Simulation summary

Zr2PbC (P63/mmc) by r2SCAN meta-GGA -> ρ_calc 8.93 g/cm^3, ΔE vs. competing phases -37 meV atom⁻¹, crystal binding energy relative to isolated atoms 6.25 eV/atom, density of states at the Fermi level 0.41 per eV per atom [experiment: density 9.2 g/cm³ (M2AX (211 MAX phase), theoretical density from lattice parameters)]
TaAu2 (I4/mmm, No. 139), element: Au by PBEsol, harmonic -> lowest zone-centre optic phonon wavenumber calculated with PBEsol (negative when imaginary) 85 cm-1, GGA-PBEsol frequency of the top Gamma-point phonon excluding the LO shift 160 cm-1, lowest phonon frequency at cell-doubling q-points (PBEsol, negative if imaginary) 44 cm-1, PBEsol frequency of the most unstable phonon mode (negative, or 0 if no mode is unstable) 0 cm-1, highest phonon frequency calculated with PBEsol 173 cm-1, ⟨ω_ph⟩ from PBEsol 109 cm-1